{"compound": "GeAs4O12", "space_group": "Pbcn, #60", "method": "HSE06, on the structure from r2SCAN, of the electrons alone, at long wavelengths", "optical birefringence from the HSE06 hybrid functional": 0.025, "refractive index n (HSE06)": 1.613}
{"compound": "TbOF", "space_group": "P21/c, #14", "method": "r2SCAN+rVV10", "crystal density [g/cm³]": 7.54, "energy relative to the most stable decomposition products [meV/atom]": 26, "experiment": "TbOF (phase not stated): density 7.89 g/cm³"}
{"compound": "Cu6MnTaSe8", "space_group": "F-43m, #216", "method": "r2SCAN meta-GGA", "computed E_g [eV]": 0.29}
{"compound": "NaBaSbSe3", "space_group": "P21/c, #14", "method": "r2SCANh", "computed E_g [eV]": 2.38}
{"compound": "LiB6C", "space_group": "Amm2, #38", "method": "DD-r2SCANH", "computed E_g [eV]": 2.22}
{"compound": "Ta3C2", "space_group": "R-3m", "method": "r2SCAN meta-GGA", "bulk modulus B_0 [GPa]": 292}
{"compound": "ZnPt3O6", "space_group": "Cmmm", "system": "temperature: 300, mass of: Pt, mass: 57.5", "method": "Boltzmann equation in r2SCAN, with Pt's mass set to 57.5", "relative coherence contribution to the lattice thermal conductivity at room temperature (BTE, r2SCAN, one element's mass changed) [%]": 1.82, "4-phonon to total scattering rate ratio τ_4ph⁻¹/τ_tot⁻¹ for heat-carrying modes with one element's mass rescaled (phonon BTE, r2SCAN, 300 K) [%]": 12.2, "κ-weighted median phonon MFP at room temperature with mass substitution on one element (Boltzmann transport, r2SCAN meta-GGA) [nm]": 35.8, "κ_L along a at room temperature (BTE, r2SCAN, one element's mass modified) [W/mK]": 16.36, "κ_l,b (300 K, BTE, r2SCAN, mass substitution on one element) [W/mK]": 13.91, "c-axis lattice thermal conductivity at room temperature from the Boltzmann transport equation in r2SCAN with the atomic mass of one element altered [W/mK]": 25.33}
{"compound": "NdRh2Al10", "space_group": "Cmcm, #63", "method": "r2SCAN meta-GGA", "remark": "4f levels left out", "computed E_g [eV]": 0.00}
{"compound": "PdCrSbO6", "space_group": "P42nm, #102", "method": "Boltzmann equation in r2SCAN+U", "remark": "without scattering by spins", "lattice thermal conductivity anisotropy κ_max/κ_min at room temperature (r2SCAN+U, BTE)": 1.47, "lattice thermal conductivity along the least conductive direction at room temperature (BTE, r2SCAN+U) [W/mK]": 25.15, "average lattice thermal conductivity at room temperature (r2SCAN+U) [W/mK]": 29.1}
{"compound": "K2NaInF6", "space_group": "Fm-3m", "method": "DD-r2SCANH with spin-orbit coupling", "DD-r2SCANH minimum direct gap minus fundamental gap [eV]": 0.00}
{"compound": "Ti5VCo4", "space_group": "P4/mmm", "method": "r2SCAN, for the best-conducting or the mean polarisation", "remark": "above a zero of ε1 at 1.02 eV that is too damped to count", "lowest plasmon resonance energy (max-conductivity or avg. polarization) [eV]": 15.80}
{"compound": "SrBi2O6", "space_group": "P-31m, #162", "method": "G0W0 with spin-orbit coupling", "computed E_g [eV]": 3.34, "experiment": "optical gap 1.93 eV (diffuse reflectance)"}
{"compound": "xenotime-type DyAsO4", "method": "r2SCAN meta-GGA", "crystal density [g/cm³]": 6.39, "energy relative to the most stable decomposition products [meV/atom]": -243}
{"compound": "BiSc2O2", "space_group": "I4/mmm", "method": "isotropic Eliashberg theory in PBEsol, with spin-orbit coupling", "superconducting critical temperature T_c (isotropic Migdal–Eliashberg, SOC included) [K]": 0.3}
{"compound": "AgGe2As3", "space_group": "Cc", "system": "(11-1) surface", "method": "r2SCAN meta-GGA", "surface energy γ [J m⁻²]": 0.46}
{"compound": "CuBC4N4", "space_group": "P-43m", "method": "at 0 K, r2SCAN+rVV10", "largest component of the clamped Pockels tensor [pm/V]": 9.93, "maximum clamped electro-optic figure of merit n³r [pm/V]": 55.4, "n³r^S/ε in the optimum orientation (ε ∥ applied field) [pm/V]": 16.67}